HSE06 on r²SCAN+rVV10 geometries run on Al in place of Hf at the 180° domain wall on (100) in polar orthorhombic (Pca21) HfO2, with the tetragonal pattern reversed and the polar layers in register, charge -1, defect at (0, 0, 0) of the non-polar parent's cell, one defect per 51 Å² of wall, wall moving with oxygen crossing the cation plane (remark: not checked against measurements; the wall slides freely from some places; uncorrected for its images' field, which can attract the wall) finished: highest overall climb for the wall to pass the defect (easier direction) = 0.377 eV, highest overall climb for the wall to pass the defect (harder direction) = 0.532 eV